DFT results

compound  symmetry  system  functional  remark  defect formation energy [eV]
hexagonal ordered GaSe0.75S0.25  P-6m2  point defect v_Se[0] (site 1 of 3), relative to the pure elements, supercell of 48 atoms  rVV10  -  2.53
Zr3CN  R3m  neutral N vacancy, 35-atom cell, from the pure elements  DFT (PBEsol)  -  3.83
hexagonal Hf3GeN2  P63/mmc  point defect Hf_i[0], relative to the pure elements, supercell of 48 atoms  mBEEF  doubtful: it includes the strain energy of another functional's geometry  2.13
tetragonal BaMgPt2Zn  I-4m2  point defect v_Zn[0], relative to the pure elements, supercell of 25 atoms  DFT (PBEsol)  -  1.58
tetragonal SrPtGa6  P4/mmm  point defect Pt_Ga[0] (5-fold site), relative to the pure elements, supercell of 32 atoms  DFT-LDA  doubtful: it includes the strain energy of another functional's geometry  -1.04
monoclinic ordered Sc0.5Al0.5N  P2/m  point defect v_Sc[0] (site 1 of 2), relative to the pure elements, supercell of 24 atoms  PET-OMat-S (machine-learned potential)  -  8.33
trigonal CsScHgF6  P312  point defect H_i[0], relative to the pure elements, supercell of 27 atoms  HSE06 hybrid DFT  -  0.52
orthorhombic Ge5Si2C  Cmm2  point defect Ge_C[0], relative to the pure elements, supercell of 32 atoms  MACE-MPA-0 (machine-learned potential)  -  -1.05
cubic V2CrMn  Fm-3m  point defect N_i[0], relative to the pure elements, supercell of 32 atoms  MS-PBEl  doubtful: it includes the strain energy of another functional's geometry  -0.39
monoclinic PdNb2Se6  C2/m  point defect Pd_Se[0] (site 1 of 3), relative to the pure elements, supercell of 45 atoms  PET-MAD-S 1.6 (machine-learned potential)  doubtful: it includes the strain energy of another functional's geometry  1.93
Ge11C  C2  neutral Ge vacancy (site 4 of 6), 24-atom cell, Ge-rich  DFT (PBEsol)  -  1.29
CsBe2I5  C2  neutral Be vacancy, 32-atom cell, from the pure elements  DFT (PBEsol)  -  2.65
hexagonal lutetium oxyselenide  P63/mmc  point defect Lu_i[0], relative to the pure elements, supercell of 30 atoms  r2SCAN meta-GGA  doubtful  5.39
rhombohedral MgSc2GeO6  R3  point defect Mg_Sc[0] (site 1 of 2), relative to the pure elements, supercell of 40 atoms  AM05  doubtful: it includes the strain energy of another functional's geometry  4.60
monoclinic TaSnPt2Se8  Pm  point defect v_Se[0] (site 5 of 8), relative to the pure elements, supercell of 24 atoms  HSE06+D3(BJ)  doubtful: it includes the strain energy of another functional's geometry  2.08
monoclinic SnZrNb2S8  P2/m  point defect Sn_Nb[0] (site 2 of 2), relative to the pure elements, supercell of 24 atoms  optB88-vdW  doubtful: it includes the strain energy of another functional's geometry  2.66